## CH₂CHC(CCH)CHC on Ru(10-15)
optB88-vdW//rev-vdW-DF2 results
remark: the same calculation in rev-vdW-DF2 missed its lab check
formation energy referenced to gas-phase CH₄ and H₂: 5.92 eV

## C dangling bond (backed by three C) near the interface of SiO2 on diamond(111), 0.8 Å into the diamond from interface 2, total charge 0, reaction: C• + H2 → C-H + H
RPBE results
remark: one path at one site in one model; not checked against measurements
forward barrier height: 0.01 eV
reverse activation energy: 0.17 eV
reaction energy: -0.16 eV

## N_O in low-density a-InGaZnO₄ (5.24 g/cm³), substitution at O sites coordinated to 2 Ga and 1 Zn, mean of 6 sites
HSE06 results
remark: a learned potential made the glass; not checked against measurements, and a related check on crystals missed
E(+/−) - E_VBM: 1.53 eV

## otherwise H-covered Si(001)-2×1 with rebonded SB steps, reaction AsH3(g) → AsH2* + H* (dissociative adsorption) at two neighbouring rebonded atoms at a step's foot (bare Si and bare Si), 4.73 nm² cell
r²SCAN+rVV10 results
remark: not checked against measurements
binding energy before reaction (negative if bound): -0.66 eV
E_rxn (product vs. separated reactants): -2.72 eV

## otherwise clean GaN(11-20), reaction CH3* + H* → CH4(g) (recombinative desorption) at two bonded surface atoms (Ga-CH3 and N-H), 1.14 nm² cell
transition-state theory on ωB97M-V//r²SCAN+rVV10 results
remark: r2SCAN+rVV10 missed its lab check on barriers
log10 of k in 1/s for the activated step at a temperature of 700 °C: 1.8
log10 of k in 1/s for the activated step at a temperature of 900 °C: 3.7
log10 of k in 1/s for the activated step at a temperature of 1100 °C: 5.0

## the reaction CH3CHC* → CH2CHC* + H* on Rh(211)
optB88-vdW//rev-vdW-DF2 results
remark: the same calculation in rev-vdW-DF2 missed its lab check
forward barrier Ea,fwd, referenced to the adsorbed reactant: 0.30 eV

## methyl-functionalized amorphous SiO₂ (model of SiOCH) with 2.8 Si-CH₃/nm² and 1.4 OH/nm², methanethiol adsorbed, A = 1.45 nm² per cell
r²SCAN+rVV10 results
remark: not checked against measurements; one patch of a glass that a learned potential made; the slab may have a lower form
energy change on adsorption of the intact molecule (negative if bound): -0.55 eV

## aqueous [In(C2H3N3)(H2O)5]³⁺, octahedral, singlet, ligand bound by 1 ring N, protonated at ring N; ligand, in any protonation state: 1,2,4-triazole
B3LYP-D4/C-PCM with no outer waters results
bond length r(O-H) at the H bearing the most positive charge: 0.974 angstrom
zero-point vibrational energy: 490.2 kJ mol⁻¹
co-ordination number of the indium centre: 6

## 2H-WSe₂, Ni_W defect
HSE06 results
remark: less sure for a partly filled d or f shell; this method missed its lab check
E(0/−) - E_VBM: 0.68 eV
E_CBM - E(0/−): 0.84 eV

## gas-phase reaction MnCp(C2Me2)(CO)2 → MnCp(CO)2 + butyne, C2Me2: 2-butyne, butyne: 2-butyne
PBE0-D3(BJ) results
Mn-C bond length to the leaving ligand in the reactant: 2.107 angstrom
total Wiberg-Mayer bond order to the dissociating ligand: 0.79
net charge on the dissociating ligand in the undissociated reactant from Bader analysis: -0.13 e
unrelaxed electronic dissociation energy: 214 kJ mol⁻¹

## the reaction Mo(CH2CHCH2)Cp(CO)2* + O* → Mo(CH2CHCH2)(CO)2* + cyclo[CH(O)CHCHCHCH]* on Mo(110)
optB88-vdW//rev-vdW-DF2 results
remark: the same calculation in rev-vdW-DF2 missed its lab check; the saddle is only one stage's, and another may be higher; DFT didn't follow the whole path
barrier height from the separately adsorbed reactants: 3.39 eV

## polar orthorhombic (Pca21) ZrO2 with Lu on 12.5% of the cation sites and compensating vacancies on 3.12% of the O sites, stress-free, one quasi-random Zr28Lu4O62 cell
r²SCAN+rVV10 results
V per cation: 34.30 Å^3
mean anion polar displacement (fluorite reference): 0.225 angstrom

## IrSi (Pnma), antisite disorder, long-range order parameter 0.76, where 1 is ordered and 0 random
PBEsol results
remark: the lattice partly rebuilt itself on relaxing; a cell changed shape, which a film might not allow
DOS at EF: 0.33 states/(eV atom)
per-atom energy increase over the pristine crystal: 0.229 eV per atom

## bare TiN(100) against amorphous Al₂O₃ terminated by 7.2 OH per nm², initial uptake of WF6 with no inhibitor, 10 Pa precursor partial pressure
transition-state theory on optB88-vdW//r²SCAN+rVV10 (no better than guessing on published processes) results
remark: r2SCAN+rVV10 missed its lab check on sticking probabilities; first steps on ideal surfaces, not a film's selectivity; one patch of a glass that a learned potential made; the limits are for a further step that takes 1 s or no time; the slab has a lower form; this approach missed its lab check on selectivity; uptake on Al2O3 may be too high; uptake on TiN(100) may be too high
log₁₀ of uptake rate on TiN(100) over Al₂O₃ (lower limit, 550 °C): 0.0
upper estimate of the log10 relative uptake rate, TiN (100) versus Al₂O₃, at 550 °C: 1.3

## gas-phase dissociative electron attachment e⁻ + Zr(SiMe3)Cl3 → ZrCl3 + SiMe3⁻
r²SCAN-D4//ωB97X-D3(BJ) results
remark: not checked against measurements
thermodynamic energy threshold E_thr at 0 K: 1.58 eV

## the reaction Ta(N(CH3)2)2(NH3)* → Ta(HN(CH3)2)(N(CH3)2)(NH2)* on N-terminated ε-TaN(10-11)
rev-vdW-DF2 results
remark: this method puts whole depositions too far uphill
reaction energy with each species adsorbed separately: -0.07 eV

## bare W(110), tetrakis(dimethylamido)hafnium adsorbed on a full inhibitor layer of 1,2,4-triazole (bound by triazole → C2H3N3*; 2.7 per nm²), less one molecule per cell,, 1.48 nm² cell
transition-state theory on r²SCAN+rVV10 results
remark: not checked against measurements; with estimated vibrations
Arrhenius activation energy of molecular desorption at 250 °C: 2.13 eV
log10(ν_des / s⁻¹) for desorption of the intact molecule at 250 °C: 23.7
log10 of the molecular desorption rate constant in s⁻¹ at 150 °C: -1.7
log10 of the molecular desorption rate constant in s⁻¹ at 250 °C: 3.2
log10 of the molecular desorption rate constant in s⁻¹ at 350 °C: 6.4

## SiHI(a) → SiH(a) + I(a) on the Si-terminated (111) face of CoSi₂
rev-vdW-DF2 results
Si-I bond length in the transition state (breaking bond): 3.41 angstrom
magnitude of the TS imaginary frequency with the slab atoms held fixed: 97 cm-1
total net Bader charge of the adsorbed species in the TS geometry: -0.07 e
ΔE_ZPE‡ for the forward reaction: -0.03 eV

## non-crystalline HfO₂ layer over a non-crystalline InGaZn₄O₇ underlayer, Zn atom (bonded to 4 O at 1.91 to 2.09 Å; 2.5 Å into the amorphous InGaZn4O7 from the interface) in a stack
HSE06 results
remark: one small model of the interface
IAO-derived net atomic charge q(Zn) in the ground state: 1.48 e

## an adlayer of CH3O on Sc/Si-terminated ScSi(010) (axes c < a < b), 1.16 nm² cell
optB88-vdW//rev-vdW-DF2 results
remark: not checked against measurements; the surface itself rearranges; the program warned about an electronic state; may be far too high, as forms that rebuild the surface were set aside
average formation energy per adsorbate at a coverage of 10.3 nm⁻², relative to gas-phase CH₄, H₂O and H₂: -0.47 eV
average formation energy per adsorbate at a coverage of 12.0 nm⁻², relative to gas-phase CH₄, H₂O and H₂: -0.14 eV

## splitting of Y(OH)F(H₂O)-OY(OH)₂(H₂O) (Y₂O₃ model cluster) at the Y–O bond by H₂O₂ (its O–O bond remaining unbroken) under aqueous conditions, 3 extra explicit H2O, [etchant] = 1 M, incoming ligand coordinates to the metal first
LC-ωPBE-D3(BJ)/SMD//B3LYP-D4 results
remark: this method missed its lab check; the change with temperature is unreliable; the metal has fewer neighbors than in many solids, so may react far more easily than its film; the metal may hold too few waters; ωB97M-V's barriers on metals are below measured ones; forms with a further bridge, which can be much lower, were left out
lg(k/s⁻¹) per bond from Eyring theory at 80 °C and c(etchant) = 1 mol/L: 7.4

## zincblende GeSi, Ga_Ge defect, ordered cell, defect charge -1, scattering by free carriers not included
PBEsol (partly with r²SCAN force constants) + T-matrix and Boltzmann transport results
remark: the same calculation in r2SCAN missed its lab check on dopants that give free carriers; the real, disordered material conducts heat much less well
defect concentration giving ΔκL/κL,0 = −10% at 300 K: 1.1e+20 cm⁻³

## simulation model 2 of a non-crystalline SiO₂ layer over non-crystalline InGaZnO₄, Si atom (bonded to 4 O at 1.57 to 1.77 Å; 2.1 Å from the defect's centre; 5.9 Å into the amorphous SiO2 from the interface) at an O vacancy (charge +2; 4.4 Å into the amorphous SiO2 from the interface) in a stack
HSE06 ΔSCF results
remark: atoms' shifts narrowly missed their lab check; one small model of the interface; not converged with the cell's size; the frozen core made Si's shifts 12% too large in test molecules
Si 2p CLS vs. mean BE inside defect-free a-SiO₂: 2.43 eV

## T-phase (P42/nmc) Hf₀.₅Zr₀.₅O₂ (001) film with 4 layers of metal ions and vacuum on both sides, bare slab with cations ordered in alternating Hf and Zr planes, Miller indices for a 3.6 × 3.6 × 5.2 Å cell
r²SCAN+rVV10 results
remark: not checked against measurements; it may have no barrier to the lower form; only metastable
surface excess stress parallel to the cell edge of length 5.06 Å (positive values indicate tension): 1.99 N/m
τ⊥ (surface stress normal to the 5.06 Å cell edge, tension positive): 2.05 N/m
absolute value of the shear surface stress τxy with x parallel to the 5.06 Å lattice vector: 6.01 N/m